Calculated properties

r2SCAN+rVV10 predicts that the band of the symmetric C-H stretch of CH3 bonded to Si (3 modes per cell) at the reacting site after the step O-H* + SiMe3(NMe2) → O-SiMe3* + HNMe2 on OH/H-terminated Si(100)-(2×1) (one of each per dimer, all OH on the same side of the dimer row) (computational cell 1.2 nm² in area) (remark: not checked against measurements; this method's intensities are noisy on Si and Ge, and weak ones by twofold or more; the product may have lower forms) has an infrared intensity (per cell, field normal to the surface) of 3.8 km/mol.

PBEsol gives the band of the antisymmetric deformation of CH3 bonded to Ga (4 modes per cell) at the reacting site after the step O-H* + GaMe3 → O-GaMe2* + CH4 on α-cristobalite SiO2(101) with 4.9 single silanols per nm² (1.6 nm² cell) (remark: not checked against measurements; the product may have lower forms; rough, from few k-points) an infrared intensity (per cell, summed over both in-plane directions) of 12 km/mol.